Calculated properties

| compound | system | method | remark | result |
|---|---|---|---|---|
| reaction [AsO2(H3SiO4)(OH)]⁻ + H4SiO4 ⇌ [AsO2(H3SiO4)2]⁻ + H2O in aqueous solution | ligand, in any protonation state: silicate | ωB97M-V/SMD//B3LYP-D4 with no outer waters | not checked against measurements, and ωB97M-V/SMD's mean absolute error on binding constants is 9.3 log units | log10 of the equilibrium constant at 25 °C -1.0; standard Gibbs energy of reaction at 25 °C 5.6 kJ/mol |
| the aqueous equilibrium [Pt(OH)4(H2O)2] + C2H7NO ⇌ [Pt(C2H6NO)(OH)3(H2O)] + 2 H2O | ligand, in any protonation state: ethanolamine | PBE0-D3(BJ)/SMD//B3LYP-D4 with 12 explicit outer waters | not checked against measurements, and ωB97M-V/SMD's mean absolute error on binding constants is 2.5 log units | log10 of the equilibrium constant at 25 °C 14.4 |
| the aqueous equilibrium [Pt(OH)4(H2O)2] + C6H5N3 ⇌ [Pt(C6H5N3)(OH)4(H2O)] + H2O | ligand, in any protonation state: benzotriazole | r2SCAN-D4/SMD//B3LYP-D4 with 12 explicit outer waters | not checked against measurements, and ωB97M-V/SMD's mean absolute error on binding constants is 2.5 log units | log10 of the equilibrium constant at 25 °C 7.3 |
| the aqueous equilibrium [Hf(H3SiO4)(OH)5]²⁻ + H4SiO4 ⇌ [Hf(H3SiO4)2(OH)4]²⁻ + H2O | ligand, in any protonation state: silicate | PBE0-D3(BJ)/SMD//B3LYP-D4 with no outer waters | not checked against measurements, and ωB97M-V/SMD's mean absolute error on binding constants is 9.3 log units | log10 of the equilibrium constant at 25 °C 7.6 |
| the aqueous equilibrium [Hf(OH)2(H2O)6]²⁺ + C2H6O2 ⇌ [Hf(C2H5O2)(OH)(H2O)6]²⁺ + H2O | ligand, in any protonation state: ethylene glycol | LC-ωPBE-D3(BJ)/SMD//B3LYP-D4 with no outer waters | not checked against measurements, and ωB97M-V/SMD's mean absolute error on binding constants is 9.3 log units | log10 of the equilibrium constant at 25 °C 0.2 |
| reaction [Ge(OH)5]⁻ + C6H5NO2 ⇌ [Ge(C6H4NO2)(OH)4]⁻ + H2O in aqueous solution | ligand, in any protonation state: picolinate | LC-ωPBE-D3(BJ)/SMD//B3LYP-D4 with no outer waters | not checked against measurements, and ωB97M-V/SMD's mean absolute error on binding constants is 9.3 log units | log10 of the equilibrium constant at 25 °C 4.6 |
| aqueous equilibrium [MoO(OH)3(H2O)] + HSO4⁻ + H⁺ ⇌ [MoO(SO4)(OH)(H2O)3] | ligand, in any protonation state: sulfate | r2SCAN-D4/SMD//B3LYP-D4 with 12 explicit outer waters | not checked against measurements, and ωB97M-V/SMD's mean absolute error on binding constants is 2.5 log units | log10 of the equilibrium constant at 25 °C 2.8 |
| the aqueous equilibrium [Ge(C6H4O2)(OH)4]²⁻ + C6H6O2 ⇌ [Ge(C6H4O2)2(OH)2]²⁻ + 2 H2O | ligand, in any protonation state: catecholate | ωB97M-V/SMD//B3LYP-D4 with 12 explicit outer waters | not checked against measurements, and ωB97M-V/SMD's mean absolute error on binding constants is 2.5 log units | log10 of the equilibrium constant at 25 °C 6.9; standard Gibbs energy of reaction at 25 °C -39.4 kJ/mol |
| displacement of 2 H2O from [Ti(C5H7O2)(OH)(H2O)3]²⁺(aq) by C5H8O2(aq) to form [Ti(C5H7O2)2(H2O)2]²⁺(aq) | ligand, in any protonation state: acetylacetonate | r2SCAN-D4/SMD//B3LYP-D4 with 12 explicit outer waters | not checked against measurements, and ωB97M-V/SMD's mean absolute error on binding constants is 2.5 log units | log10 of the equilibrium constant at 25 °C 3.5 |